DFT results

1. Sc₂O₂(SO₄) (I-42m, No. 121): G0W0 with the Bethe-Salpeter equation (from r2SCAN) (remark: estimated for the indirect exciton, with the direct one at 6.53 eV) theoretical optical gap E_opt from G_0W_0 plus the Bethe-Salpeter equation 6.10 eV
2. BaCaAsH (P-6m2): G0W0 with the Wannier-Mott model (from r2SCAN) (remark: with the Wannier-Mott model standing in for that equation) theoretical optical gap E_opt from G_0W_0 plus the Bethe-Salpeter equation 2.25 eV
3. InSnBr₃ (Cmcm, No. 63): G0W0 with the Wannier-Mott model (from r2SCAN) (remark: with the Wannier-Mott model standing in for that equation, estimated for the indirect exciton, with the direct one at 2.95 eV) theoretical optical gap E_opt from G_0W_0 plus the Bethe-Salpeter equation 2.69 eV
4. Sr₂LuSbO₆ (R-3, No. 148): G0W0 with the Bethe-Salpeter equation (from r2SCAN) (remark: estimated for the indirect exciton, with the direct one at 5.92 eV) theoretical optical gap E_opt from G_0W_0 plus the Bethe-Salpeter equation 5.67 eV
5. CsIO₄ (I4₁/a, No. 88): G0W0 with the Bethe-Salpeter equation (from r2SCAN) theoretical optical gap E_opt from G_0W_0 plus the Bethe-Salpeter equation 3.67 eV, lowest G₀W₀-BSE excitation energy at Q = 0 3.68 eV, theoretical binding energy of the exciton associated with the optical gap 2.60 eV
6. Sc(SO4)Br (C2/c): G0W0 with the Bethe-Salpeter equation (from r2SCAN) theoretical optical gap E_opt from G_0W_0 plus the Bethe-Salpeter equation 5.27 eV, lowest G₀W₀-BSE excitation energy at Q = 0 5.27 eV, theoretical binding energy of the exciton associated with the optical gap 1.45 eV
7. Be(BF₄)₂ (I-42d, No. 122): G0W0 with the Bethe-Salpeter equation (from r2SCAN) theoretical optical gap E_opt from G_0W_0 plus the Bethe-Salpeter equation 11.97 eV, lowest G₀W₀-BSE excitation energy at Q = 0 12.02 eV, theoretical binding energy of the exciton associated with the optical gap 2.55 eV
8. double perovskite Cs₂NaScBr₆: G0W0 with the Bethe-Salpeter equation (from r2SCAN) theoretical optical gap E_opt from G_0W_0 plus the Bethe-Salpeter equation 4.68 eV, lowest G₀W₀-BSE excitation energy at Q = 0 4.68 eV, theoretical binding energy of the exciton associated with the optical gap 1.50 eV